{"compound": "ReCoB", "space_group": "Pnma", "method": "TASK", "remark": "not checked against measurements; the lattice has imaginary phonons at 295 K in one or more functionals", "ballistic conductance per unit area across the (001) plane [×10¹⁵ S/m²]": 0.499, "ballistic conductance per unit area across the (100) plane [×10¹⁵ S/m²]": 0.399, "ballistic conductance per unit area across the (010) plane [×10¹⁵ S/m²]": 0.759, "ballistic conductance per unit area across the (110) plane [×10¹⁵ S/m²]": 0.687, "ballistic conductance per unit area across the (101) plane [×10¹⁵ S/m²]": 0.446, "ballistic conductance per unit area across the (011) plane [×10¹⁵ S/m²]": 0.709}
{"compound": "LuAlSi", "space_group": "Cmcm", "method": "r2SCAN meta-GGA", "remark": "not checked against measurements", "ballistic conductance per unit area across the (111) plane [×10¹⁵ S/m²]": 0.456, "mean ballistic G/A, averaged over all planes [×10¹⁵ S/m²]": 0.404}
{"compound": "CaCu₉Cd₂", "space_group": "P4/mbm", "system": "r²SCAN geometry", "method": "r2SCAN meta-GGA", "ballistic conductance per unit area across the (001) plane [×10¹⁵ S/m²]": 0.594, "ballistic conductance per unit area across the (100) plane [×10¹⁵ S/m²]": 0.700, "ballistic conductance per unit area across the (110) plane [×10¹⁵ S/m²]": 0.682, "ballistic conductance per unit area across the (101) plane [×10¹⁵ S/m²]": 0.630, "ballistic conductance per unit area across the (111) plane [×10¹⁵ S/m²]": 0.659}
{"compound": "YCoGe₂", "space_group": "Cmcm", "method": "TASK", "remark": "not checked against measurements", "ballistic conductance per unit area across the (111) plane [×10¹⁵ S/m²]": 0.652, "mean ballistic G/A, averaged over all planes [×10¹⁵ S/m²]": 0.554}